{"compound": "ZrPt3Al2", "space_group": "P63/mmc", "system": "(0001) surface, ending in half a plane of Pt over Al", "method": "r2SCAN", "directionally averaged tensile surface stress [N/m]": 2.0}
{"compound": "yttrium manganese silicide YMnSi", "space_group": "P4/nmm, #129", "system": "(001) surface, Y termination above Si", "method": "r2SCAN", "directionally averaged tensile surface stress [N/m]": 1.4}